* Co$_3$In$_2$O$_8$ in C2/m, neutral In$_{\mathrm{i}}$ defect, 26-atom cell, chemical potentials of the pure elements: PBEsol (remark: doubtful: a label or description may not fit the structure that was computed) E$_{form}$ 1.70 eV
* Sc3Pd2Zn3 in P-62m, neutral Sc vacancy, 24-atom cell, from the pure elements: BEEF-vdW (remark: doubtful: it includes the strain energy of another functional's geometry) E$_{form}$ 1.91 eV
* SnGe$_4$SiN$_8$ in F$\bar{4}$3m, neutral V$_{\mathrm{N}}$ defect (next to 3 Ge and 1 Sn), 28-atom cell, chemical potentials of the pure elements: HSE06 (remark: doubtful: it includes the strain energy of another functional's geometry) E$_{form}$ 2.16 eV
* Mg$_2$Pb$_3$S$_4$Se in C2/m, neutral V$_{\mathrm{Mg}}$ defect, 30-atom cell, chemical potentials of the pure elements: r2SCAN E$_{form}$ 3.97 eV
* K$_2$Hg$_2$SO$_3$Cl$_4$ in P2$_1$/m, neutral V$_{\mathrm{O}}$ defect (2-fold site), 24-atom cell, chemical potentials of the pure elements: rev-vdW-DF2 (remark: doubtful: it includes the strain energy of another functional's geometry) E$_{form}$ 2.41 eV
* MgPb$_2$S$_3$ in Immm, neutral V$_{\mathrm{Pb}}$ defect, 30-atom cell, chemical potentials of the pure elements: r²SCAN-L (remark: doubtful: it includes the strain energy of another functional's geometry) E$_{form}$ 2.19 eV
* Sc$_5$SiTe$_5$ in P$\bar{1}$, neutral Sc$_{\mathrm{Te}}$ defect (site 1 of 3), 33-atom cell, chemical potentials of the pure elements: AM05 (remark: doubtful: it includes the strain energy of another functional's geometry) E$_{form}$ 2.32 eV
* HfTa2Cr8Al in P3m1, neutral Cr vacancy (site 1 of 4), 36-atom cell, from the pure elements: PET-OMat-S (machine-learned potential) E$_{form}$ 2.93 eV
* Mg4Au2In in R-3m, neutral Mg interstitial, 28-atom cell, from the pure elements: PBEsol E$_{form}$ -0.02 eV
* YAuBi$_2$ in P4/mmm, neutral Au$_{\mathrm{Y}}$ defect, 32-atom cell, chemical potentials of the pure elements: HSE06 (remark: doubtful: it includes the strain energy of another functional's geometry) E$_{form}$ 2.94 eV
* La$_2$Pd$_4$GaAl$_3$ in C222, neutral V$_{\mathrm{Pd}}$ defect (site 1 of 3), 30-atom cell, chemical potentials of the pure elements: r2SCAN E$_{form}$ 1.79 eV
* Nb$_5$Ru$_3$ in P4/mmm, neutral V$_{\mathrm{Ru}}$ defect (site 2 of 2), supercell of 32 atoms, under ruthenium-rich conditions: HSE06 (remark: doubtful: it includes the strain energy of another functional's geometry) E$_{form}$ 1.83 eV
* In$_2$SnGeTe$_4$ in P2/m, neutral Ge$_{\mathrm{In}}$ defect (site 2 of 2), 32-atom cell, chemical potentials of the pure elements: HSE06 (remark: doubtful: it includes the strain energy of another functional's geometry) E$_{form}$ 0.62 eV
* Nb4MoCN4 in P3m1, neutral Mo vacancy, 40-atom cell, from the pure elements: PET-OMat-S (machine-learned potential) E$_{form}$ 4.62 eV
* Zr$_3$Ti$_3$GaSb$_2$ in P$\bar{6}$2m, neutral Ti$_{\mathrm{Sb}}$ defect, 27-atom cell, chemical potentials of the pure elements: PBEsol E$_{form}$ 3.67 eV
* Na2SrPbCl6 in R3, neutral Na-on-Sr antisite, 40-atom cell, from the pure elements: vdW-DF2 (remark: doubtful: it includes the strain energy of another functional's geometry) E$_{form}$ 4.61 eV
* HgZnS$_2$ in Pm, neutral S$_{\mathrm{i}}$ defect, 24-atom cell, chemical potentials of the pure elements: LDA (remark: doubtful: it includes the strain energy of another functional's geometry) E$_{form}$ 1.34 eV
* Ta$_3$Mo$_2$ in I4/mmm, neutral V$_{\mathrm{Mo}}$ defect, supercell of 25 atoms, under molybdenum-rich conditions: PET-OMat-S (machine-learned potential) E$_{form}$ 3.04 eV
* VCu$_5$Al$_2$ in Pmmm, neutral Al$_{\mathrm{Cu}}$ defect (next to 8 Cu), 32-atom cell, chemical potentials of the pure elements: LDA (remark: doubtful: it includes the strain energy of another functional's geometry) E$_{form}$ -0.32 eV
* Mg2CdZn5O8 in R3m, neutral Mg-on-Zn antisite (site 2 of 5), 48-atom cell, from the pure elements: PET-OMat-S (machine-learned potential) E$_{form}$ -2.35 eV
* La$_2$Pt$_3$Sn in P6$_3$/mmc, neutral V$_{\mathrm{Pt}}$ defect (next to 3 Pt), 36-atom cell, chemical potentials of the pure elements: HSE06 (remark: doubtful: it includes the strain energy of another functional's geometry) E$_{form}$ 1.40 eV
* RbCd$_4$P$_2$As in R$\bar{3}$m, neutral V$_{\mathrm{P}}$ defect, 32-atom cell, chemical potentials of the pure elements: PET-OMat-S (machine-learned potential) E$_{form}$ 1.07 eV
* TiSn$_3$S$_4$Se$_4$ in C2, neutral V$_{\mathrm{Se}}$ defect (site 1 of 2), 24-atom cell, chemical potentials of the pure elements: r2SCAN E$_{form}$ 1.14 eV
* SrMg8Zn4 in C2/m, neutral Mg vacancy (12-fold site), 26-atom cell, from the pure elements: MS-PBEl (remark: doubtful: it includes the strain energy of another functional's geometry) E$_{form}$ 1.03 eV